1. HgZn2Se3 (#9): HSE06 with spin-orbit coupling where it matters, averaged at 300 K, over all directions mean hole mass in HSE06 0.63 mₑ